Relaxed structures from a DFT study of H on N's site at the threading edge (a-type) dislocation in AlN (P63mc)

They can include metastable forms and reference structures, such as a clean host or a free molecule. Learned potentials proposed many of the starting structures, and made any amorphous part.

The defect in the dipole's cell (Al340HN339, charge +1, net moment 1 μB), relaxed in r2SCAN:
680
Lattice="26.4386 0 -0.0002 1.6211 26.9622 -0.0001 0 0 9.9566" pbc="T T T"
Al 23.622 18.969 0.075
Al 20.878 19.093 0.104
Al 24.258 21.828 0.065
Al 19.978 21.946 0.084
N 8.991 9.061 1.817
N 22.221 16.214 1.828
N 22.165 0.147 1.902
N 18.897 0.197 1.901
N 25.464 0.245 1.898
N 2.354 0.419 1.897
N 15.575 0.383 1.897
N 5.677 0.594 1.897
N 12.258 0.575 1.898
N 8.969 0.669 1.898
N 20.555 2.823 1.895
N 23.786 2.827 1.895
N 0.619 2.927 1.895
N 17.31 2.91 1.897
N 3.937 3.097 1.896
N 14.006 3.088 1.897
N 7.3 3.305 1.899
N 10.652 3.304 1.899
N 19 5.526 1.892
N 22.177 5.482 1.89
N 25.362 5.518 1.891
N 2.149 5.638 1.895
N 15.795 5.649 1.896
N 5.445 5.854 1.903
N 12.51 5.868 1.903
N 8.984 6.249 1.93
N 20.659 8.197 1.883
N 23.721 8.185 1.882
N 17.619 8.299 1.882
N 26.775 8.269 1.882
N 3.339 8.452 1.878
N 14.634 8.482 1.878
N 6.218 8.74 1.854
N 11.765 8.76 1.853
N 22.198 10.889 1.875
N 25.184 10.934 1.875
N 19.221 10.973 1.876
N 1.694 11.109 1.876
N 16.286 11.164 1.878
N 4.598 11.361 1.87
N 13.383 11.391 1.869
N 7.492 11.616 1.854
N 10.487 11.625 1.854
N 20.731 13.628 1.869
N 23.684 13.589 1.868
N 26.605 13.765 1.875
N 17.828 13.851 1.879
N 3.069 14.014 1.876
N 14.913 14.059 1.875
N 5.995 14.23 1.869
N 11.984 14.249 1.868
N 8.989 14.31 1.866
N 25.099 16.394 1.869
N 19.365 16.531 1.882
N 1.543 16.672 1.881
N 16.443 16.736 1.879
N 4.483 16.873 1.876
N 13.495 16.904 1.875
N 7.478 16.981 1.874
N 10.497 16.99 1.873
N 23.584 19.006 1.923
N 26.372 19.311 1.874
N 18.066 19.395 1.875
N 2.885 19.508 1.881
N 5.914 19.629 1.881
N 15.081 19.553 1.881
N 8.979 19.679 1.88
N 12.045 19.653 1.88
N 20.063 21.952 1.913
N 27.39 22.04 1.9
N 16.885 22.134 1.896
N 4.183 22.211 1.892
N 7.374 22.312 1.889
N 10.546 22.334 1.888
N 13.71 22.274 1.89
N 22.132 24.414 1.914
N 25.496 24.511 1.901
N 2.405 24.714 1.899
N 18.748 24.653 1.9
N 15.446 24.836 1.897
N 5.7 24.88 1.895
N 8.955 24.972 1.894
N 12.191 24.957 1.894
N 21.007 19.194 1.957
N 24.037 21.778 1.959
Al 18.918 2.013 2.474
Al 22.168 1.965 2.474
Al 25.441 2.051 2.475
Al 2.312 2.213 2.475
Al 15.622 2.183 2.474
Al 5.649 2.397 2.475
Al 12.296 2.383 2.474
Al 8.975 2.484 2.474
Al 20.578 4.626 2.476
Al 23.776 4.629 2.476
Al 0.562 4.723 2.477
Al 17.371 4.712 2.476
Al 3.836 4.885 2.479
Al 14.111 4.882 2.478
Al 7.196 5.094 2.499
Al 10.756 5.099 2.497
Al 19.104 7.324 2.479
Al 22.186 7.278 2.478
Al 25.276 7.314 2.479
Al 1.908 7.429 2.481
Al 16.054 7.444 2.481
Al 4.91 7.619 2.483
Al 13.068 7.634 2.482
Al 7.74 7.926 2.487
Al 10.25 7.939 2.489
Al 20.686 9.985 2.478
Al 23.705 9.972 2.478
Al 17.694 10.094 2.478
Al 26.711 10.06 2.479
Al 3.23 10.247 2.477
Al 14.753 10.283 2.476
Al 6.131 10.515 2.471
Al 11.855 10.535 2.471
Al 8.992 10.759 2.469
Al 22.198 12.661 2.477
Al 25.19 12.707 2.478
Al 19.22 12.754 2.478
Al 1.692 12.898 2.477
Al 16.302 12.962 2.475
Al 4.599 13.146 2.474
Al 13.389 13.178 2.473
Al 7.512 13.365 2.475
Al 10.473 13.374 2.474
Al 23.701 15.336 2.479
Al 20.716 15.384 2.478
Al 26.622 15.541 2.479
Al 17.831 15.646 2.477
Al 3.078 15.802 2.477
Al 14.915 15.851 2.475
Al 6.01 16.002 2.476
Al 11.973 16.022 2.475
Al 8.99 16.078 2.475
Al 22.222 17.903 2.468
Al 25.084 18.147 2.488
Al 19.44 18.33 2.484
Al 1.481 18.461 2.482
Al 16.519 18.53 2.476
Al 4.438 18.656 2.478
Al 13.533 18.688 2.475
Al 7.461 18.76 2.475
Al 10.505 18.77 2.474
Al 22.582 20.514 2.522
Al 25.876 21.037 2.485
Al 18.442 21.17 2.456
Al 2.637 21.278 2.475
Al 15.253 21.337 2.469
Al 5.812 21.411 2.473
Al 12.109 21.438 2.472
Al 8.966 21.464 2.473
Al 23.843 23.624 2.473
Al 20.363 23.682 2.457
Al 27.234 23.826 2.476
Al 17.045 23.924 2.465
Al 4.098 23.997 2.474
Al 7.349 24.101 2.473
Al 10.568 24.125 2.473
Al 13.786 24.065 2.472
Al 22.14 26.262 2.472
Al 25.457 26.332 2.473
Al 18.813 26.446 2.468
Al 2.352 26.508 2.475
Al 15.497 26.635 2.472
Al 5.672 26.675 2.473
Al 8.957 26.772 2.473
Al 12.214 26.758 2.472
N 7.708 7.838 4.34
N 10.281 7.844 4.34
N 8.993 10.729 4.326
N 7.52 13.346 4.35
N 10.466 13.354 4.349
N 22.224 17.846 4.309
N 25.083 18.119 4.347
N 18.918 2.031 4.386
N 22.17 1.982 4.386
N 25.442 2.074 4.384
N 2.312 2.241 4.385
N 15.621 2.208 4.386
N 5.652 2.424 4.389
N 12.293 2.407 4.39
N 8.975 2.506 4.39
N 20.58 4.636 4.38
N 23.776 4.641 4.38
N 0.558 4.74 4.38
N 17.376 4.724 4.382
N 3.831 4.907 4.385
N 14.117 4.9 4.385
N 7.213 5.128 4.392
N 10.743 5.128 4.392
N 19.11 7.32 4.371
N 22.187 7.279 4.372
N 25.272 7.314 4.371
N 1.894 7.423 4.368
N 16.07 7.433 4.369
N 4.878 7.595 4.361
N 13.101 7.607 4.362
N 20.683 9.976 4.367
N 23.706 9.965 4.367
N 26.716 10.048 4.366
N 17.689 10.077 4.367
N 3.236 10.229 4.364
N 14.749 10.261 4.365
N 6.135 10.487 4.352
N 11.852 10.505 4.352
N 22.197 12.649 4.363
N 19.207 12.733 4.364
N 25.201 12.693 4.363
N 1.706 12.88 4.365
N 16.288 12.939 4.366
N 4.613 13.127 4.361
N 13.377 13.157 4.361
N 23.708 15.315 4.358
N 20.703 15.356 4.36
N 26.633 15.523 4.363
N 17.815 15.616 4.365
N 3.087 15.786 4.366
N 14.906 15.832 4.366
N 6.017 15.989 4.361
N 11.966 16.008 4.361
N 8.99 16.067 4.359
N 19.408 18.269 4.358
N 1.466 18.449 4.372
N 16.522 18.515 4.372
N 4.431 18.649 4.371
N 13.534 18.679 4.369
N 7.458 18.757 4.369
N 10.504 18.766 4.368
N 25.839 21.057 4.4
N 18.422 21.153 4.384
N 2.615 21.286 4.389
N 15.26 21.338 4.382
N 5.802 21.419 4.381
N 12.113 21.443 4.378
N 8.965 21.471 4.377
N 23.856 23.635 4.391
N 20.377 23.748 4.383
N 27.223 23.847 4.392
N 17.052 23.942 4.388
N 4.091 24.017 4.386
N 7.348 24.119 4.383
N 10.569 24.14 4.382
N 13.791 24.08 4.384
N 22.143 26.278 4.395
N 25.458 26.355 4.39
N 2.351 26.536 4.387
N 18.814 26.48 4.387
N 5.673 26.701 4.386
N 15.496 26.659 4.387
N 8.958 26.793 4.386
N 12.215 26.779 4.386
N 22.62 20.58 4.538
Al 5.434 5.864 4.939
Al 12.523 5.875 4.937
Al 8.986 6.306 4.859
Al 8.992 9.001 4.939
Al 23.564 18.893 4.934
Al 24.127 21.842 4.932
Al 18.893 0.231 4.964
Al 22.167 0.181 4.963
Al 25.473 0.283 4.964
Al 15.567 0.417 4.964
Al 2.36 0.453 4.963
Al 5.681 0.621 4.961
Al 12.254 0.6 4.961
Al 8.969 0.69 4.96
Al 20.555 2.845 4.962
Al 17.307 2.935 4.96
Al 23.79 2.852 4.962
Al 0.623 2.956 4.961
Al 3.939 3.126 4.959
Al 14.004 3.115 4.959
Al 7.301 3.333 4.952
Al 10.651 3.33 4.952
Al 19.004 5.536 4.96
Al 22.178 5.493 4.962
Al 25.361 5.531 4.96
Al 2.141 5.652 4.956
Al 15.804 5.658 4.955
Al 20.659 8.191 4.965
Al 23.721 8.181 4.965
Al 17.621 8.288 4.964
Al 26.775 8.263 4.965
Al 3.335 8.437 4.963
Al 14.64 8.464 4.963
Al 6.223 8.705 4.954
Al 11.76 8.723 4.953
Al 22.197 10.872 4.969
Al 25.193 10.916 4.969
Al 19.211 10.952 4.968
Al 1.707 11.089 4.966
Al 16.273 11.139 4.964
Al 4.613 11.336 4.962
Al 13.37 11.365 4.961
Al 7.506 11.585 4.958
Al 10.476 11.594 4.958
Al 20.718 13.594 4.972
Al 23.692 13.559 4.973
Al 26.623 13.738 4.968
Al 17.806 13.816 4.966
Al 3.09 13.988 4.965
Al 14.894 14.033 4.964
Al 6.012 14.208 4.963
Al 11.969 14.227 4.963
Al 8.991 14.292 4.961
Al 22.217 16.167 4.997
Al 25.113 16.354 4.977
Al 19.337 16.464 4.971
Al 1.559 16.646 4.969
Al 16.427 16.711 4.968
Al 4.496 16.855 4.968
Al 13.483 16.885 4.966
Al 7.483 16.969 4.965
Al 10.493 16.978 4.964
Al 20.968 18.965 4.951
Al 26.355 19.284 4.988
Al 18.063 19.37 4.987
Al 2.878 19.495 4.975
Al 15.08 19.541 4.971
Al 5.912 19.625 4.969
Al 12.044 19.648 4.967
Al 8.979 19.677 4.967
Al 19.894 22.095 5.037
Al 27.397 22.062 4.975
Al 4.183 22.226 4.97
Al 16.867 22.152 4.972
Al 7.375 22.323 4.966
Al 10.546 22.343 4.965
Al 13.71 22.283 4.967
Al 22.133 24.459 4.971
Al 25.509 24.561 4.971
Al 2.411 24.748 4.968
Al 18.73 24.706 4.972
Al 5.705 24.905 4.965
Al 15.441 24.861 4.966
Al 8.957 24.99 4.964
Al 12.19 24.975 4.963
Al 22.435 20.572 6.671
N 6.218 8.74 6.832
N 11.765 8.76 6.832
N 8.991 9.061 6.795
N 4.597 11.361 6.848
N 13.383 11.391 6.847
N 7.492 11.616 6.833
N 10.487 11.625 6.832
N 23.681 13.601 6.849
N 5.995 14.23 6.847
N 11.984 14.249 6.846
N 8.989 14.31 6.844
N 23.573 19.025 6.783
N 20.983 19.187 6.777
N 24.009 21.79 6.846
N 20.153 21.916 6.82
N 22.164 0.147 6.88
N 18.899 0.193 6.88
N 25.463 0.244 6.878
N 2.354 0.418 6.875
N 15.58 0.375 6.878
N 5.677 0.594 6.875
N 12.26 0.573 6.876
N 8.969 0.669 6.877
N 20.555 2.823 6.873
N 23.786 2.827 6.874
N 0.619 2.927 6.874
N 17.31 2.908 6.875
N 3.937 3.097 6.875
N 14.008 3.086 6.876
N 7.3 3.304 6.877
N 10.652 3.304 6.878
N 19 5.527 6.87
N 22.177 5.483 6.869
N 25.362 5.519 6.87
N 2.148 5.639 6.874
N 15.795 5.648 6.875
N 5.445 5.854 6.881
N 12.511 5.867 6.882
N 8.984 6.249 6.908
N 20.659 8.198 6.861
N 23.721 8.186 6.861
N 17.62 8.3 6.861
N 26.775 8.271 6.861
N 3.338 8.453 6.856
N 14.635 8.482 6.857
N 22.198 10.893 6.855
N 25.183 10.938 6.855
N 19.222 10.977 6.856
N 1.693 11.111 6.855
N 16.286 11.164 6.856
N 20.734 13.639 6.851
N 26.602 13.77 6.853
N 17.828 13.852 6.856
N 3.069 14.014 6.854
N 14.913 14.059 6.853
N 22.218 16.265 6.861
N 25.096 16.409 6.851
N 19.361 16.534 6.857
N 1.543 16.673 6.857
N 16.442 16.736 6.856
N 4.482 16.873 6.855
N 13.495 16.904 6.854
N 7.478 16.981 6.852
N 10.497 16.99 6.852
N 26.362 19.317 6.866
N 18.068 19.393 6.862
N 2.88 19.507 6.86
N 5.912 19.629 6.859
N 15.084 19.553 6.858
N 8.979 19.679 6.858
N 12.046 19.653 6.858
N 27.375 22.038 6.876
N 16.908 22.13 6.868
N 4.178 22.21 6.87
N 7.373 22.312 6.867
N 10.547 22.334 6.866
N 13.717 22.272 6.868
N 22.139 24.413 6.894
N 25.491 24.507 6.89
N 18.764 24.63 6.883
N 2.403 24.713 6.876
N 15.45 24.831 6.874
N 5.7 24.879 6.873
N 8.956 24.971 6.872
N 12.193 24.956 6.872
Al 6.131 10.515 7.45
Al 11.855 10.534 7.449
Al 8.992 10.759 7.447
Al 25.04 18.179 7.449
Al 19.456 18.338 7.448
Al 25.827 21.05 7.431
Al 18.465 21.157 7.441
Al 2.627 21.278 7.448
Al 15.262 21.335 7.449
Al 23.841 23.586 7.447
Al 18.918 2.01 7.453
Al 22.168 1.965 7.453
Al 25.44 2.05 7.453
Al 2.312 2.213 7.453
Al 15.624 2.178 7.453
Al 5.649 2.397 7.453
Al 12.297 2.381 7.453
Al 8.975 2.484 7.453
Al 20.578 4.625 7.454
Al 23.776 4.629 7.454
Al 0.561 4.723 7.455
Al 17.372 4.711 7.454
Al 3.836 4.885 7.457
Al 14.112 4.88 7.457
Al 7.196 5.094 7.477
Al 10.757 5.098 7.475
Al 19.105 7.324 7.458
Al 22.186 7.279 7.457
Al 25.276 7.314 7.458
Al 1.907 7.43 7.46
Al 16.054 7.444 7.459
Al 4.909 7.619 7.461
Al 13.069 7.634 7.46
Al 7.74 7.926 7.466
Al 10.25 7.938 7.467
Al 20.686 9.987 7.458
Al 23.704 9.974 7.458
Al 17.695 10.096 7.457
Al 26.71 10.062 7.458
Al 3.23 10.248 7.455
Al 14.754 10.283 7.454
Al 22.198 12.667 7.458
Al 25.188 12.715 7.458
Al 19.222 12.76 7.458
Al 1.689 12.901 7.454
Al 16.302 12.963 7.453
Al 4.599 13.147 7.452
Al 13.39 13.178 7.451
Al 7.511 13.365 7.453
Al 10.473 13.374 7.452
Al 20.715 15.401 7.461
Al 23.699 15.355 7.461
Al 26.617 15.55 7.456
Al 17.831 15.648 7.456
Al 3.077 15.803 7.455
Al 14.915 15.851 7.453
Al 6.01 16.002 7.455
Al 11.973 16.022 7.453
Al 8.99 16.078 7.453
Al 22.229 18.006 7.464
Al 1.472 18.461 7.458
Al 16.518 18.528 7.455
Al 4.435 18.656 7.455
Al 13.534 18.688 7.453
Al 7.46 18.76 7.453
Al 10.505 18.77 7.452
Al 5.81 21.41 7.45
Al 12.112 21.438 7.45
Al 8.966 21.464 7.451
Al 20.398 23.662 7.451
Al 27.231 23.823 7.451
Al 17.048 23.919 7.451
Al 4.096 23.996 7.451
Al 7.349 24.101 7.451
Al 10.568 24.125 7.451
Al 13.788 24.064 7.451
Al 22.144 26.258 7.453
Al 25.454 26.328 7.45
Al 18.821 26.433 7.454
Al 2.351 26.507 7.452
Al 15.498 26.631 7.451
Al 5.671 26.675 7.451
Al 8.957 26.771 7.451
Al 12.215 26.758 7.451
N 19.111 7.321 9.35
N 25.271 7.315 9.349
N 1.892 7.425 9.347
N 16.071 7.433 9.347
N 4.878 7.596 9.339
N 13.102 7.606 9.34
N 7.708 7.838 9.318
N 10.281 7.843 9.319
N 20.685 9.981 9.345
N 23.705 9.97 9.345
N 17.692 10.082 9.345
N 26.713 10.053 9.344
N 3.235 10.229 9.342
N 14.75 10.261 9.343
N 6.135 10.487 9.33
N 11.853 10.505 9.33
N 8.993 10.729 9.304
N 19.215 12.748 9.343
N 22.197 12.663 9.342
N 25.193 12.707 9.341
N 1.704 12.882 9.343
N 16.289 12.939 9.344
N 4.613 13.126 9.339
N 13.377 13.156 9.339
N 7.52 13.345 9.328
N 10.466 13.354 9.328
N 20.712 15.399 9.336
N 23.695 15.357 9.333
N 26.632 15.528 9.341
N 17.815 15.618 9.345
N 3.088 15.784 9.344
N 14.904 15.83 9.344
N 6.018 15.988 9.34
N 11.965 16.007 9.339
N 8.99 16.066 9.337
N 22.211 18.057 9.336
N 25.067 18.139 9.331
N 19.41 18.279 9.344
N 1.476 18.443 9.347
N 16.507 18.509 9.348
N 4.435 18.647 9.349
N 13.529 18.678 9.347
N 7.459 18.756 9.347
N 10.503 18.765 9.346
N 18.918 2.023 9.365
N 22.168 1.976 9.365
N 25.441 2.073 9.362
N 2.312 2.242 9.363
N 15.624 2.2 9.364
N 5.652 2.424 9.367
N 12.293 2.406 9.368
N 8.975 2.506 9.368
N 20.58 4.635 9.358
N 23.775 4.641 9.358
N 0.557 4.74 9.359
N 17.377 4.722 9.36
N 3.831 4.907 9.363
N 14.119 4.898 9.364
N 7.213 5.128 9.37
N 10.744 5.128 9.37
N 22.187 7.28 9.35
N 25.891 21.067 9.371
N 18.39 21.159 9.357
N 2.63 21.285 9.364
N 15.254 21.338 9.359
N 5.806 21.418 9.358
N 12.111 21.443 9.356
N 8.965 21.471 9.355
N 23.862 23.571 9.388
N 20.39 23.672 9.372
N 27.234 23.848 9.37
N 17.047 23.939 9.367
N 4.094 24.018 9.364
N 7.348 24.119 9.361
N 10.569 24.14 9.36
N 13.789 24.08 9.362
N 22.145 26.255 9.375
N 25.455 26.35 9.367
N 2.352 26.538 9.365
N 18.822 26.454 9.366
N 5.673 26.702 9.364
N 15.497 26.657 9.365
N 8.958 26.794 9.364
N 12.215 26.779 9.364
H 21.104 20.707 9.508
Al 8.986 6.306 9.837
Al 18.893 0.219 9.942
Al 22.164 0.173 9.943
Al 25.473 0.282 9.941
Al 15.572 0.406 9.941
Al 2.361 0.455 9.942
Al 5.681 0.621 9.939
Al 12.255 0.6 9.939
Al 8.969 0.691 9.938
Al 20.554 2.843 9.941
Al 17.308 2.931 9.939
Al 23.788 2.85 9.94
Al 0.622 2.956 9.939
Al 3.939 3.127 9.937
Al 14.007 3.112 9.936
Al 7.301 3.333 9.931
Al 10.651 3.33 9.93
Al 19.004 5.536 9.938
Al 22.178 5.493 9.94
Al 25.36 5.532 9.938
Al 2.141 5.653 9.934
Al 15.805 5.658 9.933
Al 5.434 5.864 9.917
Al 12.524 5.874 9.916
Al 20.66 8.194 9.943
Al 23.721 8.184 9.943
Al 17.622 8.29 9.942
Al 26.773 8.265 9.942
Al 3.334 8.438 9.942
Al 14.64 8.464 9.941
Al 6.223 8.705 9.932
Al 11.761 8.722 9.931
Al 8.992 9.001 9.917
Al 22.197 10.882 9.946
Al 25.189 10.925 9.945
Al 19.214 10.961 9.945
Al 1.706 11.09 9.944
Al 16.274 11.139 9.943
Al 4.613 11.336 9.94
Al 13.37 11.365 9.939
Al 7.506 11.585 9.937
Al 10.476 11.594 9.936
Al 20.726 13.622 9.948
Al 23.685 13.587 9.949
Al 26.622 13.742 9.946
Al 17.807 13.819 9.945
Al 3.09 13.987 9.943
Al 14.894 14.032 9.942
Al 6.012 14.207 9.941
Al 11.97 14.226 9.941
Al 8.991 14.292 9.939
Al 22.214 16.261 9.932
Al 19.33 16.483 9.95
Al 1.562 16.644 9.948
Al 16.423 16.709 9.947
Al 4.497 16.854 9.946
Al 13.482 16.885 9.944
Al 7.484 16.968 9.943
Al 10.493 16.978 9.943
Al 26.376 19.286 9.949
Al 18.04 19.375 9.947
Al 15.073 19.543 9.948
Al 5.915 19.625 9.947
Al 12.042 19.648 9.945
Al 8.979 19.677 9.945
Al 16.87 22.148 9.95
Al 4.191 22.227 9.947
Al 7.377 22.324 9.944
Al 10.546 22.344 9.943
Al 13.708 22.283 9.945
Al 25.521 24.559 9.944
Al 18.746 24.662 9.948
Al 2.417 24.752 9.946
Al 5.706 24.906 9.944
Al 15.442 24.859 9.944
Al 8.958 24.991 9.942
Al 12.19 24.975 9.942
Al 25.116 16.367 9.95
Al 2.886 19.494 9.952
Al 27.431 22.068 9.952
Al 22.125 24.426 9.952
